Computed values

When the Rh-Co-Bi compound Rh2CoBi (I4/mmm, tetragonal) (spins 120° spiral) is calculated with r²SCAN, the electronic density of states near the Fermi level (within about 0.4 eV) is 0.460 states/eV per atom, the largest local spin magnetic moment μ_spin is 2.080 μB and the ΔE with respect to the parallel-spin start is 83.95 meV per Co atom. When the Fe-Al-Pt compound Fe9Al2Pt (P-3m1, trigonal) (on the lattice of Fe9Al2In) is calculated with r²SCAN, the electronic density of states near the Fermi level (within about 0.4 eV) is 0.687 states/eV per atom, the degree of spin polarisation around EF is -56.92 %, the C11 is 216.9 GPa, the C12 is 154.0 GPa, the C13 is 99.79 GPa and the C33 is 237.2 GPa. When WCo4NiSi9 (R3m) (-2.4% uniaxial strain along [1-100]) is calculated with r²SCAN, the electronic density of states near the Fermi level (within about 0.4 eV) is 0.314 states/eV per atom, the energy relative to the unstrained structure is 5.972 meV per atom and the uniaxial stress (tension positive) is -6.062 GPa. When the W-Co-Pt compound WCoPt2 (I4/mmm, tetragonal) (no spin) is calculated with PBEsol, the electronic density of states near the Fermi level (within about 0.4 eV) is 1.135 states/eV per atom and the energy relative to the ferromagnetically initialized state is 5.06 meV per Co atom. When Mo5Ge3 (I4/mcm) is calculated with HSE06, the electronic density of states near the Fermi level (within about 0.4 eV) is 0.483 states/eV per atom. We ran PBEsol on the magnesium tantalum oxide Mg2Ta3O8 (C2/m, monoclinic) (remark: doubtful: a missing or small moment may come from starting with too little spin, or none) and found that its electronic density of states near the Fermi level (within about 0.4 eV) is 0.262 states/eV per atom. We ran PBEsol on ScAg2O4 (I41/a) (-1% biaxial strain in the (001) plane) (remark: doubtful: the average over energy may be far from the value at the Fermi level itself, and can even change the other way) and found that its electronic density of states near the Fermi level (within about 0.4 eV) is 0.499 states/eV per atom. When NbW3Ni4Ge4 (Pm) is calculated with vdW-DF-C09, the electronic density of states near the Fermi level (within about 0.4 eV) is 0.475 states/eV per atom.